Calculated properties

Calculations on O trapped at a vacancy of N in Ti2CN (I41/amd) with r2SCAN (remark: not checked against measurements; the lowest interstitial has a host atom off its site, which may take a high barrier to reach; in the undisturbed crystal it would dissolve less, bind to vacancies much more strongly and perhaps move faster) yield a base-10 logarithm of the number of vacancies per host atom needed to bind half of the oxygen atoms at 100 °C of -76.4, a base-10 logarithm of the number of vacancies per host atom needed to bind half of the oxygen atoms at 400 °C of -42.2 and a base-10 logarithm of the number of vacancies per host atom needed to bind half of the oxygen atoms at 800 °C of -26.4.
With PBEsol on rescaled r2SCAN geometries, we obtain for one O atom captured by the N monovacancy in Ta₄N₅ (I4/m) (most stable of the nonequivalent N vacancy sites) (remark: not checked against measurements) a base-10 logarithm of the number of vacancies per host atom needed to bind half of the oxygen atoms at 100 °C of -70.6, a base-10 logarithm of the number of vacancies per host atom needed to bind half of the oxygen atoms at 400 °C of -39.3 and a base-10 logarithm of the number of vacancies per host atom needed to bind half of the oxygen atoms at 800 °C of -24.8.
With r2SCAN+rVV10 on rescaled r2SCAN geometries, we obtain for O trapped at a vacancy of N in V2N (P-31m) (the lowest of the inequivalent N sites) (remark: not checked against measurements; includes the vacancy's move to another kind of site) a base-10 logarithm of the number of vacancies per host atom needed to bind half of the oxygen atoms at 100 °C of -28.6, a base-10 logarithm of the number of vacancies per host atom needed to bind half of the oxygen atoms at 400 °C of -15.8 and a base-10 logarithm of the number of vacancies per host atom needed to bind half of the oxygen atoms at 800 °C of -9.8.
With PBEsol on rescaled r2SCAN geometries, we obtain for one O atom captured by the Ni monovacancy in NiSi₂ (Fm3̄m) (remark: not checked against measurements) a base-10 logarithm of the number of vacancies per host atom needed to bind half of the oxygen atoms at 100 °C of -14.6, a base-10 logarithm of the number of vacancies per host atom needed to bind half of the oxygen atoms at 400 °C of -8.4 and a base-10 logarithm of the number of vacancies per host atom needed to bind half of the oxygen atoms at 800 °C of -5.5.